1. wolframite-type FeNbO4: r²SCAN+U density 5.39 g/cm³, energy above competing phases -18 meV/atom
2. Lu2Ni9AlH [Amm2, no. 38]: r2SCAN meta-GGA density 9.43 g/cm³, energy above competing phases 34 meV/atom, cohesive energy 4.73 eV/atom, states at Fermi level 0.61 per eV per atom